Calculated properties

* Fe1 S4 Ti2 (C2/m), +3% biaxial strain in the (001) plane, other dimensions held: SevenNet-0 (machine-learned potential) E_strain 4.586 meV/atom, average in-plane normal stress (+ tensile, − compressive) 1.325 GPa
* Bi1 O2 Y2 (I4/mmm), +1.5% biaxial strain in the (001) plane, other dimensions held: PET-OMAD-S (machine-learned potential) E_strain 5.792 meV/atom, average in-plane normal stress (+ tensile, − compressive) 2.964 GPa
* ordered Zr0.5Ti0.5SSe, nanosheet, +0.5% uniaxial strain along a shortest lattice vector: PET-OMat-S (machine-learned potential) E_strain 0.184 meV/atom, 2D uniaxial stress σ (positive in tension) 0.313 N/m
* Au1 Sb1 Sn8 (C222), -0.8% biaxial strain in the (001) plane: PBE E_strain 0.586 meV/atom, average in-plane normal stress (+ tensile, − compressive) -0.348 GPa
* Ba3 In2 O6 (I4/mmm), -1.6% biaxial strain in the (100) plane: PBEsol E_strain 3.721 meV/atom, average in-plane normal stress (+ tensile, − compressive) -2.123 GPa
* ordered AlP0.5As0.5 (R3m), -3% uniaxial strain along [0001]: PBE E_strain 8.490 meV/atom, applied uniaxial stress (σ > 0 for tension) -4.045 GPa
* ordered Sc0.5Al0.5N (Pna2_1), -2.25% biaxial strain in the (100) plane, other dimensions held: SevenNet-0 (machine-learned potential) (remark: doubtful: it relaxed to a cell whose proportions differ from the given one's by over 8%) E_strain 14.52 meV/atom, average in-plane normal stress (+ tensile, − compressive) -8.677 GPa
* rock-salt AgCl (Fm-3m), -3% biaxial strain in the (110) plane: GFN1-xTB (tight binding) E_strain 6.242 meV/atom, average in-plane normal stress (+ tensile, − compressive) -1.549 GPa
* AlN (F-43m), +1% uniaxial strain along [001]: r²SCAN E_strain 0.650 meV/atom, applied uniaxial stress (σ > 0 for tension) 2.034 GPa
* willemite-II Si3N4, +2% biaxial strain in the (001) plane: vdW-DF-C09 E_strain 8.220 meV/atom, average in-plane normal stress (+ tensile, − compressive) 6.858 GPa
* Au2 S4 W1 (P-42m), -3% uniaxial strain along [110]: PET-OMat-S+D3(BJ) (machine-learned potential) E_strain 2.991 meV/atom, applied uniaxial stress (σ > 0 for tension) -1.349 GPa
* Si2 Sn1 (Imm2), +2.25% shear strain between [010] and [001]: GFN1-xTB (tight binding) E_strain 1.479 meV/atom, tangential stress 0.839 GPa
* WS2, sheet, +1.5% biaxial strain in its plane: PET-MAD-S 1.6 (machine-learned potential) E_strain 8.352 meV/atom, mean normal membrane stress (tension positive) 2.964 N/m
* O4 Ta1 Ti1 (P-42_1m), -0.75% biaxial strain in the (001) plane: MACE-MPA-0 (machine-learned potential) E_strain 1.146 meV/atom, average in-plane normal stress (+ tensile, − compressive) -2.154 GPa
* AgInW2O8 (P2/c), -2.4% biaxial strain in the (001) plane: PBEsol E_strain 8.945 meV/atom, average in-plane normal stress (+ tensile, − compressive) -4.481 GPa
* 1T-HfS2 (P-3m1), +1.5% biaxial strain in the (0001) plane: PBE+D3(BJ) E_strain 4.795 meV/atom, average in-plane normal stress (+ tensile, − compressive) 2.424 GPa
* N5 Nb2 Ta1 Zr2 (Imm2), +3% uniaxial strain along [100]: SevenNet-l3i5 (machine-learned potential) E_strain 6.278 meV/atom, applied uniaxial stress (σ > 0 for tension) 5.875 GPa
* Pd1 Pt1 S2 Se2, nanosheet, +0.5% uniaxial strain along a shortest lattice vector: PW91 E_strain 0.212 meV/atom, 2D uniaxial stress σ (positive in tension) 0.247 N/m
* tetragonal CsPbI3, -1.5% biaxial strain in the (001) plane: PBEsol E_strain 2.386 meV/atom, average in-plane normal stress (+ tensile, − compressive) -0.552 GPa
* Mo2 Nb1 Se4 (C2/m), +2% uniaxial strain along [001]: SevenNet-l3i5 (machine-learned potential) E_strain 0.527 meV/atom, applied uniaxial stress (σ > 0 for tension) 0.365 GPa
* O6 Pb1 Sr1 Zr2 (Pmm2), -3.6% uniaxial strain along [010]: MACE-MPA-0+D3(BJ) (machine-learned potential) E_strain 11.12 meV/atom, applied uniaxial stress (σ > 0 for tension) -6.157 GPa
* Ba1 O6 Pb1 Ti2 (Pmm2), +3% biaxial strain in the (100) plane: PBE E_strain 7.956 meV/atom, average in-plane normal stress (+ tensile, − compressive) 2.834 GPa
* ordered Sc0.75In0.25N (P-43m), +0.5% biaxial strain in the (111) plane: PBE E_strain 0.500 meV/atom, average in-plane normal stress (+ tensile, − compressive) 1.185 GPa
* S1 Se1 W1 (P-3m1), +1.2% biaxial strain in the (0001) plane: PET-OMat-S+D3(BJ) (machine-learned potential) E_strain 4.123 meV/atom, average in-plane normal stress (+ tensile, − compressive) 2.895 GPa
* O6 Pt1 Sr2 Te1 (I4/m), -0.75% biaxial strain in the (100) plane: SevenNet-l3i5 (machine-learned potential) E_strain 0.948 meV/atom, average in-plane normal stress (+ tensile, − compressive) -1.454 GPa
* Al2 Sn1 Zr1 (Pmm2), -1% uniaxial strain along [100]: PET-OMat-S (machine-learned potential) E_strain 0.957 meV/atom, applied uniaxial stress (σ > 0 for tension) -1.430 GPa
* Ag1 Ge1 Li1 O3 (Pmm2), +1% uniaxial strain along [001], other dimensions held: PBE E_strain -0.050 meV/atom, applied uniaxial stress (σ > 0 for tension) 0.283 GPa
* Co3 Fe1 Mn1 Ni3 (P4mm), -1% uniaxial strain along [110]: PET-OMat-S (machine-learned potential) E_strain 0.799 meV/atom, applied uniaxial stress (σ > 0 for tension) -2.372 GPa
* Mn2Fe3 (Fmmm), -1.2% biaxial strain in the (001) plane: MEAM (force field) E_strain 3.544 meV/atom, average in-plane normal stress (+ tensile, − compressive) -4.069 GPa
* Al2 O3 (R3m), +0.8% uniaxial strain along [0001]: PBE+D3 (remark: doubtful) E_strain 0.663 meV/atom, applied uniaxial stress (σ > 0 for tension) 2.875 GPa
* Ti1 W1 (Cmmm), +3% uniaxial strain along [010]: PBEsol (remark: doubtful) E_strain 9.127 meV/atom
* Ge1 O4 Zr1 (I-4m2), +3% biaxial strain in the (110) plane: PBEsol E_strain 14.93 meV/atom, average in-plane normal stress (+ tensile, − compressive) 6.471 GPa